ZnCa2SeO6 [R3] (in the unit cell of Ca2ZnWO6) was studied in DFT (PBEsol), where its mean nearest-neighbour (NN) spacing equals 1.969 Å and its mean bond length between the Se site and its 6 nearest neighbours equals 1.850 Å.